Computed values

crystal  symmetry  functional  result
Cu1 In3 Ir2 La3  P-62m, #189  r²SCAN  interband contribution to ε2 at 0.5 eV 63; interband contribution to ε2 at 0.75 eV 35; interband contribution to ε2 at 1 eV 35; interband contribution to ε2 at 1.25 eV 28; interband contribution to ε2 at 1.5 eV 28; interband contribution to ε2 at 2 eV 19
Al3 Ge2 Y3  Cmcm, #63  r²SCAN  interband contribution to ε2 at 3 eV 15; interband contribution to ε2 at 5 eV 8.4
Rh4 Ti3 Zn1  R-3m, #166  r²SCAN  interband contribution to ε2 at 3 eV 24; interband contribution to ε2 at 5 eV 11
Sc4IrPt5  C2/m  r²SCAN  interband contribution to ε2 at 3 eV 13; interband contribution to ε2 at 5 eV 13
In2 Sr1 Zn1  Cmcm, #63  r²SCAN  interband contribution to ε2 at 3 eV 16; interband contribution to ε2 at 5 eV 3.4
Ag1 Ba2 Sn1  P21/m, #11  r²SCAN  interband contribution to ε2 at 3 eV 6.8; interband contribution to ε2 at 5 eV 4.9
LaPtAu  Pmma  r²SCAN  interband contribution to ε2 at 3 eV 15; interband contribution to ε2 at 5 eV 8.9
AlB2-type YSi2  -  r²SCAN  interband contribution to ε2 at 0.5 eV 23; interband contribution to ε2 at 0.75 eV 25; interband contribution to ε2 at 1 eV 34; interband contribution to ε2 at 1.25 eV 39; interband contribution to ε2 at 1.5 eV 41; interband contribution to ε2 at 2 eV 21